Computed values

PET-OMat-S (machine-learned potential) predicts that In2Ga2As3Sb [P3m1, no. 156] (ε_biax = +1% in the (0001) plane) (remark: without LO-TO splitting) has a maximum zone-center phonon frequency (no LO-TO splitting) of 232 1/cm.
HSE predicts that Fe3Cu [I4/mmm] has a net spin moment of 2.26 μB per atom.